Relaxed structures from a DFT study of these cases:
- a 2-atom Sb cluster on monolayer MoTe2
- a single Sb adatom on monolayer MoTe2
- a 3-atom Sb cluster on monolayer MoTe2
- a 4-atom Sb cluster on monolayer MoTe2
- a 5-atom Sb cluster on monolayer MoTe2
- a 6-atom Sb cluster on monolayer MoTe2

They can include metastable forms and reference structures, such as a clean host or a free molecule. Learned potentials proposed many of the starting structures, and made any amorphous part.

A slab (Mo16Sb5Te32, net moment 1 μB), relaxed in rev-vdW-DF2:
53
Lattice="14.1524 0 0 7.0762 12.2564 0 0 0 22.0907" pbc="T T F"
Te 1.769 1.022 1.979
Te 5.31 1.018 1.977
Te 8.845 1.019 1.982
Te 12.383 1.018 1.976
Te 3.537 4.09 1.978
Te 7.079 4.087 1.979
Te 10.616 4.089 1.987
Te 14.155 4.09 1.978
Te 8.849 7.149 1.987
Te 12.379 7.147 1.995
Te 5.305 7.151 1.982
Te 15.918 7.15 1.991
Te 7.073 10.215 1.976
Te 10.62 10.213 1.977
Te 14.152 10.21 1.991
Te 17.689 10.213 1.988
Mo 7.077 0.001 3.794
Mo 10.616 0.003 3.793
Mo 14.15 -0.001 3.788
Mo 1.769 3.065 3.787
Mo 5.303 3.062 3.781
Mo 8.847 3.061 3.792
Mo 12.394 3.058 3.782
Mo 3.539 6.128 3.795
Mo 7.075 6.131 3.792
Mo 10.61 6.126 3.808
Mo 14.15 6.125 3.8
Mo 5.31 9.193 3.794
Mo 8.845 9.205 3.781
Mo 12.379 9.192 3.8
Mo 15.921 9.192 3.8
Mo 10.615 12.255 3.787
Te 1.769 1.021 5.596
Te 5.303 1.023 5.597
Te 8.846 1.021 5.606
Te 12.387 1.022 5.601
Te 3.538 4.081 5.598
Te 7.08 4.088 5.59
Te 10.617 4.072 5.601
Te 14.154 4.079 5.604
Te 12.382 7.149 5.615
Te 15.922 7.147 5.608
Te 5.307 7.151 5.606
Te 8.835 7.159 5.601
Te 7.079 10.217 5.601
Te 10.61 10.218 5.604
Te 14.151 10.215 5.608
Te 17.694 10.216 5.605
Sb 9.043 5.218 8.55
Sb 5.498 3.144 9.028
Sb 8.303 2.565 9.373
Sb 6.369 5.873 9.376
Sb 6.775 3.889 11.459

A slab (Mo16Sb6Te32, net moment 2 μB), relaxed in r2SCAN+rVV10:
54
Lattice="14.1584 0 0 7.0792 12.2615 0 0 0 22.1" pbc="T T F"
Te 1.767 1.032 2
Te 5.307 1.03 2
Te 8.849 1.024 1.994
Te 12.389 1.024 1.987
Te 3.545 4.083 2.004
Te 7.076 4.089 2.007
Te 10.618 4.089 2.002
Te 14.16 4.079 1.995
Te 5.313 7.144 1.995
Te 8.848 7.149 1.999
Te 15.935 7.146 2.044
Te 12.382 7.153 1.999
Te 7.077 10.215 2.003
Te 10.62 10.21 2
Te 14.149 10.226 1.987
Te 17.703 10.223 1.981
Mo 7.08 -0.001 3.787
Mo 14.151 0.006 3.787
Mo 5.307 3.071 3.806
Mo 8.849 3.063 3.793
Mo 12.391 3.059 3.789
Mo 15.931 3.077 3.805
Mo 3.589 6.103 3.813
Mo 7.081 6.139 3.797
Mo 10.616 6.134 3.798
Mo 14.116 6.103 3.798
Mo 8.85 9.188 3.795
Mo 12.397 9.194 3.799
Mo 19.453 9.188 3.788
Mo 15.926 9.253 3.786
Mo 10.609 12.256 3.781
Mo 17.708 12.257 3.782
Te 15.927 7.165 5.481
Te 1.768 1.018 5.588
Te 5.31 1.016 5.572
Te 8.853 1.018 5.581
Te 12.386 1.02 5.587
Te 3.546 4.065 5.635
Te 7.089 4.092 5.596
Te 10.619 4.082 5.588
Te 14.151 4.071 5.605
Te 5.33 7.162 5.612
Te 8.85 7.153 5.597
Te 12.377 7.152 5.604
Te 7.073 10.218 5.579
Te 10.616 10.219 5.59
Te 14.152 10.238 5.605
Te 17.704 10.232 5.595
Sb 15.681 7.546 8.414
Sb 6.619 1.06 8.686
Sb 3.907 1.8 9.114
Sb 15.715 4.911 9.254
Sb 3.905 6.315 9.262
Sb 5.884 3.621 9.413

A slab (Mo16Sb6Te32), relaxed in r2SCAN+rVV10:
54
Lattice="14.1584 0 0 7.0792 12.2615 0 0 0 22.1" pbc="T T F"
Te 1.774 1.023 2.006
Te 5.302 1.027 1.999
Te 8.86 1.028 1.972
Te 12.396 1.024 1.986
Te 3.538 4.088 2.01
Te 7.067 4.091 1.999
Te 10.624 4.093 1.986
Te 14.166 4.092 2.009
Te 5.304 7.15 2.006
Te 8.842 7.154 2.002
Te 12.391 7.156 2.006
Te 15.928 7.151 2.011
Te 7.077 10.211 2.002
Te 10.619 10.218 2.005
Te 14.16 10.209 1.999
Te 17.695 10.205 1.999
Mo 7.094 0.008 3.761
Mo 1.773 3.065 3.805
Mo 5.307 3.067 3.805
Mo 8.851 3.074 3.773
Mo 12.387 3.065 3.789
Mo 3.54 6.131 3.803
Mo 7.074 6.13 3.799
Mo 10.613 6.128 3.788
Mo 14.159 6.134 3.806
Mo 5.306 9.192 3.799
Mo 8.85 9.197 3.799
Mo 12.384 9.2 3.802
Mo 15.929 9.193 3.806
Mo 10.62 12.256 3.802
Mo 17.706 12.259 3.773
Mo 21.233 12.258 3.788
Te 8.86 1.028 5.546
Te 1.76 1.012 5.587
Te 5.326 1.012 5.58
Te 12.384 1.019 5.58
Te 3.541 4.088 5.606
Te 7.088 4.083 5.595
Te 10.615 4.085 5.58
Te 14.153 4.084 5.595
Te 8.848 7.15 5.59
Te 12.375 7.149 5.587
Te 5.31 7.153 5.6
Te 15.93 7.153 5.606
Te 7.076 10.218 5.59
Te 10.616 10.216 5.606
Te 14.158 10.237 5.58
Te 17.698 10.228 5.595
Sb 3.934 1.449 8.787
Sb 13.854 8.806 8.781
Sb 7.459 0.217 8.879
Sb 12.321 11.192 9.683
Sb 6.091 2.612 9.863
Sb 15.938 10.098 9.855

A slab (Mo16Sb6Te32), relaxed in r2SCAN+rVV10:
54
Lattice="14.1584 0 0 7.0792 12.2615 0 0 0 22.1" pbc="T T F"
Te 1.78 1.019 1.99
Te 5.315 1.022 1.993
Te 8.854 1.025 1.992
Te 12.386 1.03 2.004
Te 3.543 4.092 1.996
Te 7.076 4.089 2.001
Te 10.616 4.089 2.003
Te 14.149 4.085 2.018
Te 15.925 7.149 2.005
Te 5.309 7.155 2.006
Te 8.846 7.153 2.005
Te 12.388 7.15 2.001
Te 7.078 10.22 2.002
Te 10.619 10.211 1.99
Te 14.163 10.211 1.994
Te 17.698 10.215 2
Mo 0.008 0.009 3.786
Mo 1.785 3.056 3.785
Mo 5.306 3.066 3.794
Mo 8.843 3.064 3.793
Mo 12.369 3.066 3.812
Mo 7.077 6.13 3.799
Mo 10.618 6.133 3.796
Mo 14.153 6.14 3.804
Mo 17.696 6.131 3.798
Mo 8.852 9.201 3.794
Mo 12.389 9.199 3.788
Mo 15.93 9.193 3.797
Mo 19.466 9.201 3.798
Mo 10.63 12.249 3.784
Mo 14.168 12.256 3.781
Mo 17.693 12.259 3.79
Te 1.788 1.018 5.573
Te 5.318 1.011 5.572
Te 8.847 1.018 5.588
Te 12.385 1.01 5.587
Te 3.542 4.089 5.594
Te 7.075 4.083 5.594
Te 10.597 4.094 5.6
Te 14.16 4.082 5.572
Te 5.309 7.156 5.592
Te 8.848 7.157 5.59
Te 12.382 7.165 5.595
Te 15.929 7.154 5.599
Te 7.082 10.228 5.59
Te 10.623 10.216 5.594
Te 14.158 10.219 5.586
Te 17.695 10.22 5.594
Sb 14.37 0.874 8.679
Sb 13.185 4.484 8.728
Sb 3.876 1.706 8.939
Sb 11.813 2.267 9.252
Sb 9.693 11.75 9.686
Sb 15.534 3.027 9.783

A slab (Mo16Sb6Te32), relaxed in r2SCAN+rVV10:
54
Lattice="14.1584 0 0 7.0792 12.2615 0 0 0 22.1" pbc="T T F"
Te 1.769 1.022 2.004
Te 5.312 1.02 2.009
Te 8.847 1.021 2.01
Te 12.389 1.022 2.005
Te 3.539 4.084 1.999
Te 7.079 4.088 1.993
Te 10.619 4.086 2.001
Te 14.158 4.084 2.006
Te 15.927 7.149 1.997
Te 5.306 7.155 1.992
Te 8.853 7.155 1.993
Te 12.389 7.15 1.998
Te 7.079 10.223 2
Te 10.618 10.221 1.997
Te 14.159 10.217 1.999
Te 17.699 10.221 1.997
Mo 14.158 0.002 3.8
Mo 1.772 3.064 3.799
Mo 5.312 3.073 3.793
Mo 8.847 3.074 3.794
Mo 12.386 3.063 3.8
Mo 3.541 6.129 3.79
Mo 7.079 6.137 3.782
Mo 10.619 6.131 3.793
Mo 14.157 6.132 3.795
Mo 5.309 9.197 3.789
Mo 8.85 9.197 3.79
Mo 12.386 9.194 3.789
Mo 15.932 9.193 3.789
Mo 10.615 12.258 3.798
Mo 14.159 12.252 3.804
Mo 17.702 12.258 3.799
Te 1.771 1.021 5.597
Te 5.308 1.024 5.585
Te 8.851 1.025 5.586
Te 12.388 1.021 5.598
Te 3.543 4.09 5.59
Te 7.079 4.106 5.581
Te 10.615 4.09 5.592
Te 14.158 4.088 5.591
Te 5.311 7.153 5.583
Te 8.847 7.154 5.584
Te 12.387 7.155 5.59
Te 15.931 7.15 5.586
Te 7.079 10.215 5.587
Te 10.617 10.213 5.59
Te 14.16 10.201 5.585
Te 17.7 10.212 5.589
Sb 12.747 11.787 9.044
Sb 5.626 2.419 9.065
Sb 8.478 2.46 9.064
Sb 15.601 11.83 9.051
Sb 14.168 11.803 11.548
Sb 7.053 2.41 11.563

A slab (Mo16Sb6Te32), relaxed in r2SCAN+rVV10:
54
Lattice="14.1584 0 0 7.0792 12.2615 0 0 0 22.1" pbc="T T F"
Te 1.767 1.023 2.002
Te 5.309 1.027 1.992
Te 8.853 1.022 2.003
Te 12.388 1.022 2.024
Te 3.537 4.086 2.006
Te 7.081 4.086 2.007
Te 10.62 4.084 2.003
Te 14.158 4.084 2.002
Te 5.31 7.155 2.007
Te 8.845 7.15 1.993
Te 12.389 7.15 1.988
Te 15.932 7.15 1.992
Te 7.077 10.22 2.003
Te 10.617 10.219 1.988
Te 14.16 10.219 1.988
Te 17.701 10.221 2.003
Mo 3.544 -0.001 3.785
Mo 7.075 -0.001 3.785
Mo 5.309 3.063 3.797
Mo 8.852 3.063 3.801
Mo 12.389 3.077 3.806
Mo 15.925 3.064 3.801
Mo 7.081 6.132 3.798
Mo 10.617 6.135 3.786
Mo 14.16 6.135 3.785
Mo 17.696 6.131 3.797
Mo 8.852 9.192 3.786
Mo 12.389 9.196 3.78
Mo 15.925 9.193 3.785
Mo 19.468 9.2 3.802
Mo 7.089 12.256 3.806
Mo 17.688 12.256 3.808
Te 1.784 1.014 5.59
Te 5.309 1.017 5.586
Te 8.834 1.015 5.59
Te 12.389 1.022 5.595
Te 3.539 4.087 5.593
Te 7.08 4.087 5.593
Te 10.618 4.103 5.59
Te 14.159 4.103 5.59
Te 5.309 7.153 5.593
Te 8.853 7.155 5.586
Te 12.389 7.157 5.578
Te 15.925 7.155 5.586
Te 7.093 10.209 5.59
Te 10.623 10.216 5.578
Te 14.154 10.216 5.578
Te 17.684 10.208 5.59
Sb 10.96 1.847 8.82
Sb 13.816 1.845 8.822
Sb 19.466 11.634 8.822
Sb 10.968 1.842 11.752
Sb 13.802 1.84 11.754
Sb 19.463 11.649 11.754

A slab (Mo16Sb6Te32), relaxed in PBEsol:
54
Lattice="13.9651 0 0 6.9826 12.0942 0 0 0 21.7983" pbc="T T F"
Te 1.764 1.002 1.923
Te 5.242 1.006 1.933
Te 8.732 1.01 1.933
Te 3.495 4.035 1.932
Te 6.98 4.032 1.94
Te 10.473 4.031 1.946
Te 15.705 7.05 1.939
Te 5.237 7.059 1.941
Te 8.728 7.055 1.942
Te 12.218 7.052 1.94
Te 6.984 10.082 1.938
Te 10.475 10.073 1.928
Te 13.968 10.072 1.929
Te 17.455 10.081 1.936
Te 12.216 1.022 1.951
Te 13.951 4.024 1.965
Mo 0.021 0.015 3.725
Mo 1.765 3.004 3.729
Mo 5.232 3.022 3.742
Mo 8.722 3.02 3.742
Mo 6.981 6.047 3.744
Mo 10.473 6.049 3.744
Mo 17.454 6.049 3.741
Mo 8.733 9.076 3.741
Mo 12.22 9.076 3.735
Mo 15.711 9.067 3.739
Mo 19.198 9.078 3.742
Mo 10.487 12.081 3.736
Mo 13.973 12.085 3.728
Mo 17.447 12.091 3.744
Mo 12.194 3.027 3.776
Mo 13.958 6.06 3.752
Te 1.768 1.004 5.538
Te 5.244 0.997 5.535
Te 12.22 0.991 5.548
Te 3.493 4.035 5.547
Te 6.976 4.029 5.549
Te 13.973 4.03 5.532
Te 5.236 7.06 5.545
Te 8.726 7.06 5.547
Te 6.984 10.092 5.539
Te 13.966 10.077 5.542
Te 17.45 10.074 5.548
Te 8.72 1.002 5.551
Te 10.444 4.041 5.569
Te 12.213 7.069 5.555
Te 15.713 7.059 5.551
Te 10.478 10.073 5.556
Sb 14.106 0.801 8.439
Sb 12.819 4.384 8.487
Sb 3.702 1.764 8.688
Sb 11.449 2.103 8.767
Sb 15.15 2.978 9.626
Sb 9.527 11.628 9.556

A slab (Mo16Sb6Te32), relaxed in rev-vdW-DF2:
54
Lattice="14.1524 0 0 7.0762 12.2564 0 0 0 22.0907" pbc="T T F"
Te 1.781 1.017 1.971
Te 5.313 1.02 1.978
Te 8.848 1.024 1.975
Te 12.38 1.03 1.987
Te 3.543 4.091 1.976
Te 7.074 4.088 1.985
Te 10.611 4.087 1.986
Te 14.143 4.083 1.999
Te 12.382 7.148 1.984
Te 15.918 7.146 1.985
Te 5.308 7.153 1.989
Te 8.843 7.151 1.989
Te 7.076 10.215 1.985
Te 10.614 10.207 1.974
Te 14.156 10.207 1.976
Te 17.69 10.211 1.981
Mo 0.009 0.011 3.782
Mo 1.785 3.054 3.779
Mo 5.304 3.065 3.793
Mo 8.84 3.062 3.791
Mo 12.364 3.066 3.811
Mo 7.075 6.128 3.799
Mo 10.614 6.13 3.795
Mo 14.147 6.138 3.8
Mo 17.688 6.13 3.794
Mo 8.849 9.197 3.795
Mo 12.384 9.197 3.788
Mo 15.922 9.188 3.794
Mo 19.456 9.198 3.796
Mo 10.626 12.243 3.784
Mo 14.162 12.248 3.78
Mo 17.683 12.253 3.788
Te 1.786 1.021 5.586
Te 5.316 1.012 5.587
Te 8.842 1.017 5.604
Te 12.379 1.009 5.599
Te 3.539 4.088 5.606
Te 7.073 4.082 5.608
Te 10.593 4.092 5.616
Te 14.158 4.081 5.585
Te 5.305 7.153 5.606
Te 8.845 7.154 5.607
Te 12.379 7.161 5.609
Te 15.922 7.151 5.611
Te 7.077 10.225 5.603
Te 10.618 10.211 5.612
Te 14.153 10.213 5.602
Te 17.686 10.214 5.607
Sb 14.359 0.86 8.654
Sb 13.11 4.481 8.743
Sb 3.886 1.744 8.902
Sb 11.746 2.215 9.203
Sb 9.734 11.738 9.636
Sb 15.503 3.036 9.793

A slab (Mo16Sb6Te32), relaxed in PBEsol:
54
Lattice="13.9651 0 0 6.9826 12.0942 0 0 0 21.7983" pbc="T T F"
Te 1.747 1.009 1.94
Te 12.219 1.009 1.94
Te 3.493 4.029 1.94
Te 6.982 4.03 1.936
Te 10.472 4.028 1.939
Te 13.965 4.03 1.943
Te 5.232 7.056 1.931
Te 8.732 7.056 1.93
Te 12.22 7.053 1.936
Te 15.711 7.053 1.936
Te 6.983 10.081 1.936
Te 10.474 10.081 1.935
Te 13.965 10.082 1.941
Te 17.456 10.082 1.934
Te 5.242 1.007 1.953
Te 8.723 1.007 1.952
Mo 0 0.001 3.742
Mo 1.748 3.022 3.745
Mo 5.239 3.031 3.747
Mo 8.725 3.032 3.746
Mo 12.217 3.022 3.745
Mo 3.491 6.047 3.74
Mo 10.473 6.046 3.739
Mo 13.966 6.049 3.743
Mo 6.982 6.054 3.73
Mo 8.729 9.069 3.736
Mo 12.216 9.068 3.738
Mo 15.715 9.069 3.737
Mo 19.201 9.071 3.735
Mo 10.469 12.09 3.745
Mo 17.462 12.091 3.744
Mo 13.965 12.085 3.76
Te 1.743 1.007 5.549
Te 5.23 1.01 5.549
Te 8.735 1.011 5.548
Te 12.222 1.007 5.549
Te 10.472 4.034 5.55
Te 13.965 4.033 5.545
Te 6.982 4.051 5.545
Te 5.239 7.056 5.54
Te 8.726 7.054 5.541
Te 12.217 7.053 5.544
Te 15.713 7.058 5.546
Te 6.982 10.075 5.539
Te 10.471 10.073 5.546
Te 13.966 10.058 5.547
Te 17.459 10.074 5.546
Te 3.493 4.035 5.551
Sb 5.543 2.419 8.879
Sb 8.385 2.445 8.874
Sb 12.55 11.631 8.878
Sb 15.395 11.656 8.875
Sb 6.969 2.414 11.381
Sb 13.975 11.654 11.382

A slab (Mo16Sb6Te32), relaxed in rev-vdW-DF2:
54
Lattice="14.1524 0 0 7.0762 12.2564 0 0 0 22.0907" pbc="T T F"
Te 1.768 1.022 1.987
Te 5.309 1.02 1.991
Te 8.844 1.021 1.991
Te 12.384 1.022 1.987
Te 3.537 4.083 1.984
Te 7.076 4.087 1.977
Te 10.615 4.085 1.985
Te 14.152 4.084 1.991
Te 12.384 7.146 1.981
Te 15.92 7.145 1.981
Te 5.304 7.151 1.976
Te 8.85 7.151 1.977
Te 7.076 10.218 1.983
Te 10.612 10.217 1.978
Te 14.153 10.213 1.979
Te 17.692 10.216 1.978
Mo 14.152 0.002 3.798
Mo 1.771 3.062 3.798
Mo 5.309 3.072 3.793
Mo 8.843 3.072 3.793
Mo 12.381 3.062 3.798
Mo 3.539 6.127 3.791
Mo 7.077 6.135 3.781
Mo 10.615 6.129 3.793
Mo 14.151 6.13 3.796
Mo 5.306 9.192 3.788
Mo 8.846 9.192 3.788
Mo 12.38 9.191 3.785
Mo 15.926 9.189 3.785
Mo 14.153 12.247 3.799
Mo 10.609 12.253 3.794
Mo 17.695 12.252 3.795
Te 1.769 1.02 5.61
Te 5.305 1.022 5.597
Te 8.848 1.023 5.598
Te 12.383 1.02 5.61
Te 3.541 4.088 5.606
Te 7.076 4.103 5.598
Te 10.611 4.088 5.607
Te 14.152 4.087 5.606
Te 5.309 7.15 5.598
Te 8.842 7.151 5.6
Te 12.382 7.155 5.605
Te 15.925 7.15 5.603
Te 7.076 10.21 5.6
Te 10.613 10.209 5.602
Te 14.153 10.195 5.594
Te 17.692 10.208 5.602
Sb 5.608 2.406 9.045
Sb 8.483 2.444 9.045
Sb 12.721 11.743 9.032
Sb 15.598 11.783 9.039
Sb 7.046 2.403 11.567
Sb 14.154 11.768 11.56
